{"compound": "cobalt monosilicide (CoSi)", "space_group": "P2₁3, no. 198", "system": "(100) cleavage, B20 structure, split where atomic planes are 1.28 Å apart, Co and Si exposed on either face", "method": "r2SCAN", "remark": "r2SCAN probably overstates the clean faces' magnetism", "traction (at a rigid opening of 1.05 Å) [GPa]": 23.4, "traction (at a rigid opening of 1.4 Å) [GPa]": 13.0, "traction (at a rigid opening of 1.9 Å) [GPa]": 5.29, "traction (at a rigid opening of 2.6 Å) [GPa]": 2.27, "traction (at a rigid opening of 3.6 Å) [GPa]": 0.79}
{"compound": "gas-phase dissociation MgCpPh → MgPh + Cp", "method": "PBE0-D3(BJ)//ωB97X-D3(BJ)", "remark": "not checked against measurements", "bond dissociation energy at 0 K [eV]": 3.46}
{"compound": "dimolybdenum carbide (Mo₂C)", "space_group": "Pbcn, no. 60", "system": "solute Ca atoms, chemical potentials bounded by the elemental phases or spontaneous vacancy formation, competing compounds not considered", "method": "r2SCAN", "remark": "this method missed its lab check", "equilibrium activation energy of diffusion by Mo vacancies, from its most stable site (Mo-rich) [eV]": 4.89, "equilibrium activation energy of diffusion by Mo vacancies, from its most stable site (C-rich) [eV]": 4.64}
{"compound": "amorphous In-Ga-O with In:Ga = 1:2", "system": "O atom (neighbours In at 2.11 Å (which has 6 O), In at 2.20 Å (5 O), In at 2.24 Å (5 O), In at 2.29 Å (6 O)), defect-free, melt-quenched sample 2, broadened by 1 eV, energy scale aligned to the experimental peak of ZnO", "method": "LAK with a full core hole on r²SCAN geometries", "remark": "such values missed their lab check; a learned potential made the glass", "onset of the O K-edge absorption (where the cross-section reaches 0.25 Mb) [eV]": 531.38, "centroid of the O K-edge absorption (over 528 to 548 eV) [eV]": 538.32, "peak energy of the O K-edge absorption (1st of 4 peaks) [eV]": 532.9, "peak energy of the O K-edge absorption (2nd of 4 peaks) [eV]": 535.8, "peak energy of the O K-edge absorption (3rd of 4 peaks) [eV]": 539.5, "peak energy of the O K-edge absorption (4th of 4 peaks) [eV]": 544.7}
{"compound": "bare Ge(100) slab with p(2×2) dimer buckling", "system": "C atom (in CH3; bonded to 3 H, and to Ge of the surface) of the adsorbed product of the step AlMe2(OiPr) → AlMe(OiPr)* + Me*, adsorbate coverage of 0.78 per nm²", "method": "r²SCAN ΔSCF on r²SCAN+rVV10 geometries", "remark": "not checked against measurements; the product may have lower forms", "core-level C 1s binding-energy shift (relative to C bonded to 3 H and Al in gaseous AlMe2(OiPr)) [eV]": -0.95, "initial-state part of the C 1s shift (relative to C bonded to 3 H and Al in gaseous AlMe2(OiPr)) [eV]": 1.36, "final-state (screening) part of the C 1s shift (relative to C bonded to 3 H and Al in gaseous AlMe2(OiPr)) [eV]": -2.31}
{"compound": "zincblende zinc sulfide", "system": "Cr interstitial (Crᵢ)", "method": "DD-RSH-CAM", "remark": "a lower state may be missing; this method missed its lab check on levels", "zero phonon line (electron capture at charge +2) [eV]": 2.34, "relaxation energy (electron capture at charge +2) [eV]": 0.75, "emission peak if radiative (electron capture at charge +2) [eV]": 1.59, "emission width at 300 K (electron capture at charge +2) [eV]": 0.48}
{"compound": "the reaction ZrCl4* + AlI3* → AlClI3* + ZrCl3* on Al-terminated D023-ZrAl3(110)", "method": "harmonic transition-state theory on optB88-vdW//rev-vdW-DF2", "remark": "the same calculation in rev-vdW-DF2 missed its lab check on barriers; a lower path, on which other bonds change too, may exist; a much lower path may exist; further bonds break past the saddle", "log10 of the forward rate constant in s⁻¹ (200 °C, per site at unit coverages)": -9.0, "log10 of the forward rate constant in s⁻¹ (300 °C, per site at unit coverages)": -5.1, "log10 of the forward rate constant in s⁻¹ (400 °C, per site at unit coverages)": -2.3, "log10 of the backward rate constant in s⁻¹ (300 °C, per site at unit coverages)": 6.9}
{"compound": "gas-phase SiH₃⁺ formation via e⁻ + Rh(SiH₃)(CO)₃ → Rh(CO)₃ + SiH₃⁺ + 2e⁻", "method": "CCSD(T)//ωB97X-D3(BJ)", "remark": "not checked against measurements", "thermochemical threshold energy at 0 K [eV]": 11.02}
{"compound": "vapor-phase ligand metathesis of WH(O)F₃ with BH₃ giving WH₂(O)F₂ and BH₂F", "method": "CCSD(T)//ωB97X-D3(BJ)", "remark": "not checked against measurements; its basis overbinds saddles with such heavy atoms, so the barrier is probably too low", "transition-state enthalpy at 298 K (relative to the separated reactants, singlet path, step 2 of 2) [kJ/mol]": -51.4}
{"compound": "InP", "space_group": "F-43m", "system": "ordered alloy with Cd on 1 of 8 In sites, neutral In7CdP8 cell of symmetry F-43m, in tension along [111], other stresses relaxed", "method": "r2SCAN", "transverse strain (perpendicular to the load and to [1-10], at 15% tensile strain) [%]": -2.7, "transverse strain (perpendicular to the load and to [1-10], at 17.5% tensile strain) [%]": -2.7, "transverse strain (perpendicular to the load and to [1-10], at 18.8% tensile strain) [%]": -2.7, "transverse strain (perpendicular to the load and to [1-10], at 20% tensile strain) [%]": -2.4}
{"compound": "gaseous Y(OEt)3", "system": "name: triethoxoyttrium", "method": "ωB97X-D3(BJ)", "zero-point energy [eV]": 5.707}
{"compound": "amorphous In-Ga-O with In:Ga = 2:1", "system": "O atom (of a hydroxyl; neighbours In at 2.18 Å (which has 6 O), Ga at 2.24 Å (6 O), In at 2.25 Å (6 O); H at 0.979 Å; 0.98 Å from the defect) at interstitial H (charge +1; as a hydroxyl; nearest metals Ga at 2.6 Å, In at 2.7 Å, In at 2.8 Å, In at 2.8 Å and Ga at 3.1 Å), broadening width 1 eV, energies corrected to reproduce the experimental peak in ZnO", "method": "r²SCAN with half a core hole", "remark": "such values missed their lab check; a learned potential made the glass", "onset of the O K-edge absorption (where the cross-section reaches 0.25 Mb) [eV]": 533.56, "centroid of the O K-edge absorption (over 528 to 548 eV) [eV]": 539.91, "peak energy of the O K-edge absorption (1st of 2 peaks) [eV]": 537.2, "peak energy of the O K-edge absorption (2nd of 2 peaks) [eV]": 539.5}